{"formula": "V₂MnFr₂O₆Br₂", "sg": "Cmm2", "xc": "r²SCAN+U", "average volume of francium atoms by Bader partitioning [Å³]": 41.5, "average volume of manganese atoms by Bader partitioning [Å³]": 12.6, "average volume of vanadium atoms by Bader partitioning [Å³]": 7.9, "average volume of oxygen atoms by Bader partitioning [Å³]": 18.6, "average volume of bromine atoms by Bader partitioning [Å³]": 38.7}
{"formula": "AcZr2F11", "sg": "Ibam", "xc": "r²SCAN", "average volume of actinium atoms by Bader partitioning [Å³]": 21.1, "average volume of zirconium atoms by Bader partitioning [Å³]": 9.7, "average volume of fluorine atoms by Bader partitioning [Å³]": 15.5}
{"formula": "Al₃Nb₁₂Sb", "sg": "Pmmm", "xc": "r²SCAN", "average volume of niobium atoms by Bader partitioning [Å³]": 17.8, "average volume of aluminum atoms by Bader partitioning [Å³]": 15.1, "average volume of antimony atoms by Bader partitioning [Å³]": 23.6}
{"formula": "Ga₄CuNi", "sg": "I4/mcm", "xc": "r²SCAN", "average volume of nickel atoms by Bader partitioning [Å³]": 12.9, "average volume of copper atoms by Bader partitioning [Å³]": 13.3, "average volume of gallium atoms by Bader partitioning [Å³]": 15.3}
{"formula": "MnYB₄", "sg": "Pbam", "xc": "r²SCAN", "average volume of yttrium atoms by Bader partitioning [Å³]": 12.4, "average volume of manganese atoms by Bader partitioning [Å³]": 9.7, "average volume of boron atoms by Bader partitioning [Å³]": 9.1}
{"formula": "CsRb2Sn2F7", "sg": "C2/m", "xc": "r²SCAN", "average volume of cesium atoms by Bader partitioning [Å³]": 36.4, "average volume of rubidium atoms by Bader partitioning [Å³]": 27.9, "average volume of tin atoms by Bader partitioning [Å³]": 22.3, "average volume of fluorine atoms by Bader partitioning [Å³]": 17.5}
{"formula": "ZrHfO", "sg": "P2₁/c", "xc": "r²SCAN", "average volume of hafnium atoms by Bader partitioning [Å³]": 18.7, "average volume of zirconium atoms by Bader partitioning [Å³]": 17.7, "average volume of oxygen atoms by Bader partitioning [Å³]": 10.3}
{"formula": "Rh₄CoCr₃", "sg": "I4/mmm", "xc": "r²SCAN", "average volume of chromium atoms by Bader partitioning [Å³]": 10.2, "average volume of cobalt atoms by Bader partitioning [Å³]": 10.9, "average volume of rhodium atoms by Bader partitioning [Å³]": 16.2}
{"formula": "PdAu4Zn", "sg": "C2/m", "xc": "r²SCAN", "average volume of palladium atoms by Bader partitioning [Å³]": 15.5, "average volume of gold atoms by Bader partitioning [Å³]": 18.0, "average volume of zinc atoms by Bader partitioning [Å³]": 11.4}
{"formula": "K3SbS4", "sg": "Cmc21", "xc": "r²SCAN+rVV10", "average volume of potassium atoms by Bader partitioning [Å³]": 21.5, "average volume of antimony atoms by Bader partitioning [Å³]": 18.7, "average volume of sulfur atoms by Bader partitioning [Å³]": 36.0}
{"formula": "In₂AgBa₂", "sg": "C2/m", "xc": "r²SCAN", "average volume of barium atoms by Bader partitioning [Å³]": 30.4, "average volume of silver atoms by Bader partitioning [Å³]": 31.5, "average volume of indium atoms by Bader partitioning [Å³]": 35.8}
{"formula": "LaGeN2", "sg": "C2/c", "xc": "r²SCAN", "average volume of lanthanum atoms by Bader partitioning [Å³]": 20.7, "average volume of germanium atoms by Bader partitioning [Å³]": 13.1, "average volume of nitrogen atoms by Bader partitioning [Å³]": 15.2}